DD-PBE0 on HSE06 geometries run on α-aluminium oxide (R-3c), rhodium at the aluminum position (Rh_Al), charge -2, spin 1, about C3 symmetry, nucleus: O with 3 Al at 1.78 to 1.91 Å and 1 Rh at 2.27 Å, 2.27 Å from the atom with the most spin, mean of 3 alike finished: isotropic ¹⁷O hyperfine coupling a = -31.5 MHz, axial ¹⁷O hyperfine coupling b (A∥ = a + 2b) = -5.39 MHz, quadrupole coupling eQVzz/h of ¹⁷O = 2.53 MHz, net spin on the atom (in its Voronoi cell) = 0.061 electrons
PBEsol on HSE06 geometries run on monoclinic hafnium dioxide (P2₁/c), silicon-tin pair (Si_Hf–Sn_Hf), charge -1, spin 1/2, about C1 symmetry, nucleus: O with 2 Hf at 2.04 to 2.06 Å and 1 Sn at 2.16 Å, 2.16 Å from the atom with the most spin (remark: this charge is never the stable one) finished: isotropic ¹⁷O hyperfine coupling a = -24.5 MHz, axial ¹⁷O hyperfine coupling b (A∥ = a + 2b) = -7.82 MHz, quadrupole coupling eQVzz/h of ¹⁷O = 1.06 MHz, net spin on the atom (in its Voronoi cell) = 0.054 electrons
PBEsol on HSE06 geometries run on monoclinic zirconium oxide (P2₁/c), indium at the zirconium position (In_Zr), charge 0, spin 1/2, about C1 symmetry, nucleus: O with 3 Zr at 2.18 to 2.30 Å and 1 In at 2.20 Å, 2.63 Å from the atom with the most spin (remark: a lower, rearranged state exists) finished: isotropic ¹⁷O hyperfine coupling a = -0.22 MHz, axial ¹⁷O hyperfine coupling b (A∥ = a + 2b) = -4.21 MHz, quadrupole coupling eQVzz/h of ¹⁷O = -1.40 MHz, net spin on the atom (in its Voronoi cell) = 0.025 electrons
HSE06 run on β-Ga2O3 (C2/m), Al on Ga's site next to Be on Ga's site, charge +1, spin 1, on the Ga site with 4 O at a mean 1.84 Å and the Ga site with 6 O at a mean 2.00 Å, about C1 symmetry, nucleus: O with 3 Ga at 1.87 to 1.98 Å, 4.65 Å from the atom with the most spin finished: isotropic ¹⁷O hyperfine coupling a = -24.0 MHz, axial ¹⁷O hyperfine coupling b (A∥ = a + 2b) = -18.0 MHz, quadrupole coupling eQVzz/h of ¹⁷O = 1.60 MHz, field-gradient asymmetry η = 0.11, net spin on the atom (in its Voronoi cell) = 0.211 electrons, net s spin on the atom (in its PAW sphere) = 0.007 electrons
r2SCAN on HSE06 geometries run on zircon-type hafnium orthosilicate, fluorine-vacancy pair (F_O–V_O), charge 0, spin 1/2, about Cs symmetry, nucleus: O with 1 Si at 1.69 Å and 2 Hf at 2.11 to 2.25 Å, 1.69 Å from the atom with the most spin, mean of 2 alike (remark: this charge is never the stable one; in a test radical the isotropic part was over 25% off the all-electron value) finished: isotropic ¹⁷O hyperfine coupling a = -6.27 MHz, axial ¹⁷O hyperfine coupling b (A∥ = a + 2b) = -3.26 MHz
HSE06 run on MgO (magnesia) (Fm-3m), boron-hydrogen pair (B_Mg–Hᵢ), charge +1, spin 1/2, about Cs symmetry, nucleus: O with 1 H at 1.15 Å and 5 Mg at 2.12 to 2.14 Å, 2.62 Å from the atom with the most spin (remark: this charge is never the stable one) finished: isotropic ¹⁷O hyperfine coupling a = -137 MHz, axial ¹⁷O hyperfine coupling b (A∥ = a + 2b) = -26.4 MHz, quadrupole coupling eQVzz/h of ¹⁷O = -4.86 MHz, field-gradient asymmetry η = 0.04, net spin on the atom (in its Voronoi cell) = 0.160 electrons, net s spin on the atom (in its PAW sphere) = 0.016 electrons
r2SCAN on HSE06 geometries run on InGaZnO₄ (indium gallium zinc oxide) (P2/m), magnesium-tungsten pair (Mg_Zn–W_In), Ga and Zn ordered in rows, charge +1, spin 1, on the In site with 6 O at a mean 2.19 Å, about C1 symmetry, nucleus: O with 1 W at 2.02 Å, 1 Mg at 2.05 Å and 2 In at 2.20 to 2.26 Å, 2.02 Å from the atom with the most spin (remark: sensitive to the k-mesh; in a test radical the isotropic part was over 25% off the all-electron value) finished: isotropic ¹⁷O hyperfine coupling a = -5.28 MHz, axial ¹⁷O hyperfine coupling b (A∥ = a + 2b) = -2.73 MHz
HSE06 run on B4 zinc(II) oxide, lithium-vacancy pair (Li_Zn–V_Zn), charge -1, spin 1, about C1 symmetry, nucleus: O with 3 Zn at 2.00 to 2.02 Å, 3.68 Å from the atom with the most spin finished: isotropic ¹⁷O hyperfine coupling a = -27.6 MHz, axial ¹⁷O hyperfine coupling b (A∥ = a + 2b) = -63.1 MHz, quadrupole coupling eQVzz/h of ¹⁷O = -13.3 MHz, field-gradient asymmetry η = 0.01, net spin on the atom (in its Voronoi cell) = 0.857 electrons, net s spin on the atom (in its PAW sphere) = 0.013 electrons
HSE06 run on α-quartz silicon dioxide, zirconium-zirconium pair (Zr_Si–Zr_Si), charge -1, spin 1/2, about C1 symmetry, nucleus: O with 2 Zr at 1.93 to 1.98 Å, 1.98 Å from the atom with the most spin (remark: a lower, rearranged state exists) finished: isotropic ¹⁷O hyperfine coupling a = -0.61 MHz, axial ¹⁷O hyperfine coupling b (A∥ = a + 2b) = -9.84 MHz, net spin on the atom (in its Voronoi cell) = 0.079 electrons, net p spin on the atom (in its PAW sphere) = 0.025 electrons
HSE06 run on HfZrO₄ (hafnium zirconate) (Pc), nitrogen-strontium pair (N_O–Sr_Hf), polar orthorhombic phase, Hf and Zr in alternate (001) planes, charge +2, spin 1/2, on the O site with 2 Hf and 1 Zr at a mean 2.11 Å, about C1 symmetry, nucleus: O with 2 Zr at 2.03 to 2.17 Å and 1 Hf at 2.14 Å, 2.59 Å from the atom with the most spin finished: isotropic ¹⁷O hyperfine coupling a = -1.61 MHz, axial ¹⁷O hyperfine coupling b (A∥ = a + 2b) = -1.79 MHz, quadrupole coupling eQVzz/h of ¹⁷O = 1.57 MHz, field-gradient asymmetry η = 0.29, net spin on the atom (in its Voronoi cell) = 0.009 electrons, net p spin on the atom (in its PAW sphere) = 0.006 electrons
DD-PBE0 on HSE06 geometries run on rutile TiO2 (P42/mnm), Rh on Ti's site, charge +2, spin 3/2, about C2 symmetry, nucleus: O with 3 Ti at 1.93 to 1.99 Å, 4.5 Å from the atom with the most spin, mean of 4 alike (remark: the ground state is unsure) finished: isotropic ¹⁷O hyperfine coupling a = -0.38 MHz, axial ¹⁷O hyperfine coupling b (A∥ = a + 2b) = -0.74 MHz, net spin on the atom (in its Voronoi cell) = 0.011 electrons